First-principles data

aqueous equilibrium [MoO3(OH)]⁻ + C2H4O2 ⇌ [MoO3(C2H3O2)(H2O)]⁻, ligand, in any protonation state: acetate / r2SCAN-D4/SMD//B3LYP-D4 with 12 explicit outer waters (remark: not checked against measurements, and ωB97M-V/SMD's mean absolute error on binding constants is 1.8 log units) / log10 of the equilibrium constant at 25 °C: -2.1
the aqueous equilibrium [VO(OH)3] + C2H2O4 ⇌ [VO(C2O4)(OH)(H2O)2], ligand, in any protonation state: oxalate / DLPNO-CCSD(T)/CBS//B3LYP-D4 plus ωB97M-V/SMD solvation with no outer waters (remark: not checked against measurements, and ωB97M-V/SMD's mean absolute error on binding constants is 8.1 log units; a large T1 diagnostic) / log10 of the equilibrium constant at 25 °C: 3.3
the aqueous equilibrium [VO(OH)3] + C2H5NO2 ⇌ [VO2(C2H4NO2)(H2O)] + H2O, ligand, in any protonation state: glycinate / PBE0-D3(BJ)/SMD//B3LYP-D4 with no outer waters (remark: not checked against measurements, and ωB97M-V/SMD's mean absolute error on binding constants is 8.1 log units) / log10 of the equilibrium constant at 25 °C: 0.0
reaction [Sn(OH)4(H2O)2] + C2H5NO2 ⇌ [Sn(C2H4NO2)(OH)3(H2O)] + 2 H2O in aqueous solution, ligand, in any protonation state: glycinate / DLPNO-CCSD(T)/CBS//B3LYP-D4 plus ωB97M-V/SMD solvation with no outer waters (remark: not checked against measurements, and ωB97M-V/SMD's mean absolute error on binding constants is 8.1 log units) / log10 of the equilibrium constant at 25 °C: 9.3
association equilibrium [MoO3(C2H3O2)(OH)]²⁻ + C2H4O2 ⇄ [MoO3(C2H3O2)2(H2O)]²⁻ in aqueous medium, ligand, in any protonation state: acetate / r2SCAN-D4/SMD//B3LYP-D4 with no outer waters (remark: not checked against measurements, and ωB97M-V/SMD's mean absolute error on binding constants is 8.1 log units) / log10 of the equilibrium constant at 25 °C: 2.6
[SiO(OH)3]⁻ + C7H6O3 = [Si(C7H4O3)(OH)3]⁻ + H2O (aqueous), ligand, in any protonation state: salicylate / ωB97M-V/SMD//B3LYP-D4 with no outer waters (remark: not checked against measurements, and ωB97M-V/SMD's mean absolute error on binding constants is 8.1 log units) / log10 of the equilibrium constant at 25 °C: 5.1 / standard Gibbs energy of reaction at 25 °C: -29.1 kJ/mol
the aqueous equilibrium [WO4]²⁻ + C2H5NO2 ⇌ [WO3(C2H4NO2)(OH)]²⁻, ligand, in any protonation state: glycinate / ωB97M-V/C-PCM//B3LYP-D4 with no outer waters (remark: not checked against measurements, and ωB97M-V/SMD's mean absolute error on binding constants is 8.1 log units) / log10 of the equilibrium constant at 25 °C: 2.6
ligand-exchange equilibrium [TaO(C2H4NO2)(OH)2(H2O)] + C2H5NO2 ⇌ [TaO(C2H4NO2)2(OH)(H2O)] + H2O in water, ligand, in any protonation state: glycinate / PBE0-D3(BJ)/SMD//B3LYP-D4 with 12 explicit outer waters (remark: not checked against measurements, and ωB97M-V/SMD's mean absolute error on binding constants is 1.8 log units) / log10 of the equilibrium constant at 25 °C: -0.4
reaction [AsCl2(OH)] + Cl⁻ + H⁺ ⇌ [AsCl3] + H2O in aqueous solution / PBE0-D3(BJ)/SMD//B3LYP-D4 with no outer waters and a literature proton hydration energy (remark: not checked against measurements, and ωB97M-V/SMD's mean absolute error on binding constants is 8.1 log units) / log10 of the equilibrium constant at 25 °C: 3.4
aqueous equilibrium [WO4]²⁻ + Cl⁻ + H2O + H⁺ ⇌ [WO2Cl(OH)3]²⁻ / LC-ωPBE-D3(BJ)/SMD//B3LYP-D4 with no outer waters and a literature proton hydration energy (remark: not checked against measurements, and ωB97M-V/SMD's mean absolute error on binding constants is 8.1 log units) / log10 of the equilibrium constant at 25 °C: 5.6
the aqueous equilibrium [HfCl(OH)3(H2O)2] + Cl⁻ + H⁺ ⇌ [HfCl2(OH)2(H2O)2] + H2O / PBE0-D3(BJ)/SMD//B3LYP-D4 with 12 explicit outer waters (remark: not checked against measurements, and ωB97M-V/SMD's mean absolute error on binding constants is 1.8 log units) / log10 of the equilibrium constant at 25 °C: -1.1
aqueous equilibrium [Ta(O2)(OH)4(H2O)]⁻ + H2O2 ⇌ [Ta(O2)2(OH)2(H2O)]⁻ + 2 H2O, ligand, in any protonation state: peroxide / PBE0-D3(BJ)/SMD//B3LYP-D4 with 12 explicit outer waters (remark: not checked against measurements, and ωB97M-V/SMD's mean absolute error on binding constants is 1.8 log units) / log10 of the equilibrium constant at 25 °C: 6.6
association equilibrium [WO4]²⁻ + HF ⇄ [WO3F(OH)]²⁻ in aqueous medium / r2SCAN-D4/SMD//B3LYP-D4 with no outer waters (remark: not checked against measurements, and ωB97M-V/SMD's mean absolute error on binding constants is 8.1 log units) / log10 of the equilibrium constant at 25 °C: 5.5
ligand-exchange equilibrium [Ti(OH)4(H2O)2] + HF ⇌ [TiF(OH)3(H2O)2] + H2O in water / ωB97M-V/C-PCM//B3LYP-D4 with no outer waters (remark: not checked against measurements, and ωB97M-V/SMD's mean absolute error on binding constants is 8.1 log units) / log10 of the equilibrium constant at 25 °C: 11.8
the aqueous equilibrium [Zr(OH)4(H2O)2] + NO3⁻ + H⁺ ⇌ [Zr(NO3)(OH)3(H2O)2] + H2O, ligand, in any protonation state: nitrate / ωB97M-V/SMD//B3LYP-D4 with 12 explicit outer waters (remark: not checked against measurements, and ωB97M-V/SMD's mean absolute error on binding constants is 1.8 log units) / log10 of the equilibrium constant at 25 °C: 1.1 / standard Gibbs energy of reaction at 25 °C: -6.4 kJ/mol
the aqueous equilibrium [TaF5(OH)]⁻ + HF ⇌ [TaF6]⁻ + H2O / PBE0-D3(BJ)/SMD//B3LYP-D4 with 12 explicit outer waters (remark: not checked against measurements, and ωB97M-V/SMD's mean absolute error on binding constants is 1.8 log units) / log10 of the equilibrium constant at 25 °C: 0.3
ligand-exchange equilibrium [Ti(OH)4(H2O)2] + H4SiO4 ⇌ [Ti(H3SiO4)(OH)3(H2O)2] + H2O in water, ligand, in any protonation state: silicate / r2SCAN-D4/SMD//B3LYP-D4 with no outer waters (remark: not checked against measurements, and ωB97M-V/SMD's mean absolute error on binding constants is 8.1 log units) / log10 of the equilibrium constant at 25 °C: 4.0
ligand-exchange equilibrium [WO2(C2H4NO2)(OH)(H2O)] + C2H5NO2 ⇌ [WO2(C2H4NO2)(C2H5NO2)(OH)] + H2O in water, ligand, in any protonation state: glycinate / LC-ωPBE-D3(BJ)/SMD//B3LYP-D4 with no outer waters (remark: not checked against measurements, and ωB97M-V/SMD's mean absolute error on binding constants is 8.1 log units) / log10 of the equilibrium constant at 25 °C: 3.2
reaction [WO4]²⁻ + C6H8O7 ⇌ [WO2(C6H5O7)(OH)]²⁻ + H2O in aqueous solution, ligand, in any protonation state: citrate / ωB97M-V/C-PCM//B3LYP-D4 with no outer waters (remark: not checked against measurements, and ωB97M-V/SMD's mean absolute error on binding constants is 8.1 log units) / log10 of the equilibrium constant at 25 °C: 23.9
the aqueous equilibrium [NbO(OH)3(H2O)2] + C2H4O2 ⇌ [NbO(C2H3O2)(OH)2(H2O)] + 2 H2O, ligand, in any protonation state: acetate / PBE0-D3(BJ)/SMD//B3LYP-D4 with 12 explicit outer waters (remark: not checked against measurements, and ωB97M-V/SMD's mean absolute error on binding constants is 1.8 log units) / log10 of the equilibrium constant at 25 °C: 1.5
reaction [HfF2(OH)4]²⁻ + HF ⇌ [HfF3(OH)3]²⁻ + H2O in aqueous solution / PBE0-D3(BJ)/SMD//B3LYP-D4 with 12 explicit outer waters (remark: not checked against measurements, and ωB97M-V/SMD's mean absolute error on binding constants is 1.8 log units) / log10 of the equilibrium constant at 25 °C: 8.3
ligand-exchange equilibrium [Zr(C2H4NO2)(OH)3(H2O)] + C2H5NO2 ⇌ [Zr(C2H4NO2)2(OH)2(H2O)] + H2O in water, ligand, in any protonation state: glycinate / r2SCAN-D4/SMD//B3LYP-D4 with no outer waters (remark: not checked against measurements, and ωB97M-V/SMD's mean absolute error on binding constants is 8.1 log units) / log10 of the equilibrium constant at 25 °C: 2.4
the aqueous equilibrium [MoO2F4]²⁻ + HF ⇌ [MoOF5(OH)]²⁻ / DLPNO-CCSD(T)/CBS//B3LYP-D4 plus ωB97M-V/SMD solvation with no outer waters (remark: not checked against measurements, and ωB97M-V/SMD's mean absolute error on binding constants is 8.1 log units) / log10 of the equilibrium constant at 25 °C: -15.8
the aqueous equilibrium [Zr(OH)4(H2O)2] + C3H7NO2 ⇌ [Zr(C3H6NO2)(OH)3(H2O)] + 2 H2O, ligand, in any protonation state: L-alaninate / ωB97M-V/SMD//B3LYP-D4 with 12 explicit outer waters (remark: not checked against measurements, and ωB97M-V/SMD's mean absolute error on binding constants is 1.8 log units) / log10 of the equilibrium constant at 25 °C: 2.3 / standard Gibbs energy of reaction at 25 °C: -13.2 kJ/mol
the aqueous equilibrium [CrO3Cl]⁻ + Cl⁻ + H⁺ ⇌ [CrO2Cl2(OH)]⁻ / LC-ωPBE-D3(BJ)/SMD//B3LYP-D4 with no outer waters and a literature proton hydration energy (remark: not checked against measurements, and ωB97M-V/SMD's mean absolute error on binding constants is 8.1 log units) / log10 of the equilibrium constant at 25 °C: -7.9
reaction [MoOCl(OH)3(H2O)]⁻ + Cl⁻ + H⁺ ⇌ [MoOCl2(OH)2(H2O)]⁻ + H2O in aqueous solution / PBE0-D3(BJ)/SMD//B3LYP-D4 with no outer waters and a literature proton hydration energy (remark: not checked against measurements, and ωB97M-V/SMD's mean absolute error on binding constants is 8.1 log units) / log10 of the equilibrium constant at 25 °C: 10.9
the aqueous equilibrium [SnCl2(OH)4]²⁻ + Cl⁻ + H⁺ ⇌ [SnCl3(OH)3]²⁻ + H2O / PBE0-D3(BJ)/SMD//B3LYP-D4 with 12 explicit outer waters (remark: not checked against measurements, and ωB97M-V/SMD's mean absolute error on binding constants is 1.8 log units) / log10 of the equilibrium constant at 25 °C: 3.0
[AsO2(HO2)(OH)]⁻ + H2O2 = [AsO2(HO2)2]⁻ + H2O (aqueous), ligand, in any protonation state: peroxide / ωB97M-V/SMD//B3LYP-D4 with 12 explicit outer waters (remark: not checked against measurements, and ωB97M-V/SMD's mean absolute error on binding constants is 1.8 log units) / log10 of the equilibrium constant at 25 °C: -2.2 / standard Gibbs energy of reaction at 25 °C: 12.7 kJ/mol
the aqueous equilibrium [MoOF4(H2O)]⁻ + HF ⇌ [MoF5(OH)]⁻ + H2O / LC-ωPBE-D3(BJ)/SMD//B3LYP-D4 with no outer waters (remark: not checked against measurements, and ωB97M-V/SMD's mean absolute error on binding constants is 8.1 log units) / log10 of the equilibrium constant at 25 °C: -8.8
reaction [TeCl2(OH)2(H2O)] + Cl⁻ + H⁺ ⇌ [TeCl3(OH)(H2O)] + H2O in aqueous solution / r2SCAN-D4/SMD//B3LYP-D4 with no outer waters and a literature proton hydration energy (remark: not checked against measurements, and ωB97M-V/SMD's mean absolute error on binding constants is 8.1 log units) / log10 of the equilibrium constant at 25 °C: 4.4
complexation reaction [Zr(H3SiO4)(OH)3(H2O)2] + H4SiO4 → [Zr(H3SiO4)2(OH)2(H2O)3] in water, ligand, in any protonation state: silicate / ωB97M-V/SMD//B3LYP-D4 with no outer waters (remark: not checked against measurements, and ωB97M-V/SMD's mean absolute error on binding constants is 8.1 log units) / log10 of the equilibrium constant at 25 °C: -0.4 / standard Gibbs energy of reaction at 25 °C: 2.1 kJ/mol
reaction [SiF3(OH)3]²⁻ + HF ⇌ [SiF4(OH)2]²⁻ + H2O in aqueous solution / DLPNO-CCSD(T)/CBS//B3LYP-D4 plus ωB97M-V/SMD solvation with no outer waters (remark: not checked against measurements, and ωB97M-V/SMD's mean absolute error on binding constants is 8.1 log units) / log10 of the equilibrium constant at 25 °C: 12.1